Computed values

* SrCa3SiGe [Pm]: N12 energy relative to the composition-weighted average of SrCa₃Ge₂ and SrCa₃Si₂ in their Pmc21 forms 1.658 meV per atom